Within MACE-MPA-0 (machine-learned potential), Bi2O2Te (space group I4/mmm) (-1.6% biaxial strain in the (001) plane) is found to have a strain energy per atom of 5.374 meV/atom and an average of the two in-plane principal stresses (tension taken as positive) of -2.651 GPa.

CsRbGeCl4 (space group #107) (-1% uniaxial strain along [110]) was studied in GGA-PBEsol, where its strain energy per atom equals 0.227 meV/atom and its uniaxial stress (+ tensile, − compressive) equals -0.230 GPa.

Within N12, Ba4SeS2Te (space group #47) (+1% uniaxial strain along [001]) is found to have a strain energy per atom of 0.468 meV/atom and a uniaxial stress (+ tensile, − compressive) of 0.483 GPa.

Within vdW-DF3-opt1, zinc-blende ZnSe (space group F-43m) (+5.4% shear strain between [110] and [001]) is found to have a strain energy per atom of 8.027 meV/atom and a shearing stress of 2.104 GPa.

CaSbO2Cl (space group #11) (-1% biaxial strain in the (001) plane) was studied in r²SCAN, where its strain energy per atom equals 1.108 meV/atom and its average of the two in-plane principal stresses (tension taken as positive) equals -0.934 GPa.

Within r²SCAN+SOC, Ge5SSeTe3 (space group Cm) (+2% biaxial strain in the (001) plane, other dimensions held) is found to have a strain energy per atom of 4.621 meV/atom and an average of the two in-plane principal stresses (tension taken as positive) of 1.355 GPa.

Within GGA-PBEsol, LaCu4In (space group F-43m) (+2% biaxial strain in the (001) plane) is found to have a strain energy per atom of 5.040 meV/atom and an average of the two in-plane principal stresses (tension taken as positive) of 2.369 GPa.

Li2AlIrO4 (space group #10) (+2% biaxial strain in the (100) plane, other dimensions held) was studied in MACE-MPA-0 (machine-learned potential), where its strain energy per atom equals 8.769 meV/atom and its average of the two in-plane principal stresses (tension taken as positive) equals 7.357 GPa.